Computed values

Compound  Space group  System  Method  Result
tetragonal Co$_{2}$FeAl  I4/mmm  -  MACE-MPA-0 (machine-learned potential)  bulk modulus 218 GPa
hexagonal Ti$_{3}$Ni$_{3}$GeSi$_{2}$  P$\bar{6}$2m  -  DFT (PBEsol)  formation energy -0.82 eV/atom
tetragonal HfZr$_{2}$Ga$_{2}$  P4/mbm  -  HSE12s  density of states within about 0.4 eV of the Fermi level 0.869 states/eV per atom
Ga3Al3N5P  Pm  neutral N vacancy (site 5 of 5), 24-atom cell, from the pure elements  PET-OMat-S (machine-learned potential)  formation energy 3.55 eV